Computed values

- FeAsTe(100) surface [P21/c, monoclinic], thickness t = 11.2 Å: EV93 valence band maximum below the vacuum level 4.4 eV
- ZnLaPO(100) surface [P4/nmm, tetragonal], thickness t = 12.0 Å: GGA-PBEsol valence band maximum below the vacuum level 3.9 eV
- ZnHg4Se2Te3(11-20) surface [R3m, rhombohedral], thickness t = 8.9 Å: HSE valence band maximum below the vacuum level 5.6 eV
- LuBiO4 [P2/c], (001) surface, 8.1 Å film: r²SCAN valence band maximum below the vacuum level 7.7 eV
- Cd2ZnS2Te [P3m1], (11-20) surface, 10.4 Å film: LDA valence band maximum below the vacuum level 5.3 eV
- CsCl2(010) surface [C2/m, monoclinic], thickness t = 11.8 Å: GGA-PBEsol valence band maximum below the vacuum level 5.4 eV
- gadolinium niobate(010) surface [C2/c, monoclinic], thickness t = 16.5 Å: HISS valence band maximum below the vacuum level 8.7 eV
- AlCd2AgSe4(100) surface [I-42m, tetragonal], thickness t = 12.0 Å: HSE valence band maximum below the vacuum level 6.5 eV
- UO2Br, atomically thin sheet: TASK valence band maximum below the vacuum level 5.8 eV
- Rb5H3Cl2 [C2/m], (100) surface, 12.5 Å film: HSE valence band maximum below the vacuum level 4.2 eV
- B5N4P [I-4], (100) surface, 6.0 Å film: HSE valence band maximum below the vacuum level 5.9 eV
- BaCdAsF [P4/nmm], (100) surface, 6.6 Å film: GGA-PBEsol valence band maximum below the vacuum level 3.6 eV
- TiS2I2 [P-1, triclinic], atomically thin sheet, 2-layer slab: r2SCAN+D3(BJ) valence band maximum below the vacuum level 6.1 eV
- B2PAs [I-42d], (110) surface, 9.8 Å film: r²SCAN valence band maximum below the vacuum level 5.6 eV
- TiAg2MgSe4(100) surface [I-4, tetragonal], thickness t = 8.9 Å: HSE valence band maximum below the vacuum level 6.5 eV
- BaSe2S(100) surface [P-421m, tetragonal], thickness t = 7.1 Å: HSE valence band maximum below the vacuum level 5.8 eV
- sodium tin bromide, atomically thin sheet: vdW-DF3-opt1 valence band maximum below the vacuum level 6.5 eV
- Ba4SbBr5 [C2/m], (110) surface, 9.5 Å film: r²SCAN valence band maximum below the vacuum level 4.0 eV
- MgBaS2, (001) slab, approximately 9 Å thick, indexed in the ordered unit cell, with Ca on the outermost Ba sites: HSE valence band maximum below the vacuum level 5.6 eV
- NbAsO5 [P4/n], (100) surface, 13.2 Å film: r2SCAN+D3(BJ)-ATM+SOC valence band maximum below the vacuum level 8.2 eV
- SnCaSr(110) surface [F-43m, cubic], thickness t = 10.9 Å: GGA-PBEsol valence band maximum below the vacuum level 3.3 eV
- BaLi2SiTe4(100) surface [I-42m, tetragonal], thickness t = 11.2 Å: SOGGA valence band maximum below the vacuum level 5.4 eV
- Al2InAs3(010) surface [Cc, monoclinic], thickness t = 18.5 Å: GGA-PBEsol valence band maximum below the vacuum level 5.2 eV
- uranium dinitride(111) surface [Fm-3m, cubic], thickness t = 15.1 Å: GGA-PBEsol valence band maximum below the vacuum level 5.4 eV
- CsGeTaS5(100) surface [P-1, triclinic], thickness t = 13.2 Å: GGA-PBEsol valence band maximum below the vacuum level 5.2 eV
- MgS [P42/mnm], (100) surface, 10.2 Å film: vdW-DF-cx valence band maximum below the vacuum level 6.7 eV
- AuRbSeS2(100) surface [C2/c, monoclinic], thickness t = 9.1 Å: MVS (remark: doubtful: the cells may differ in a second way, such as a distortion that only some of them made, so their differences needn't come from the stated change) valence band maximum below the vacuum level 5.0 eV
- NaKC2(010) surface [Pnma, orthorhombic], thickness t = 8.2 Å: GGA-PBEsol valence band maximum below the vacuum level 4.6 eV
- SnZrO4(100) surface [I-4m2, tetragonal], thickness t = 4.0 Å: r2SCAN+D3(BJ)-ATM valence band maximum below the vacuum level 8.0 eV
- Cd2HgSe2Te [P3m1], (11-20) surface, 4.4 Å film: GGA-PBEsol valence band maximum below the vacuum level 5.4 eV
- VMgO3(010) surface [Cmcm, orthorhombic], thickness t = 10.1 Å: r²SCAN valence band maximum below the vacuum level 5.2 eV
- AuGaSe2 [P42/m], (101) surface, 8.8 Å film: HSE valence band maximum below the vacuum level 6.5 eV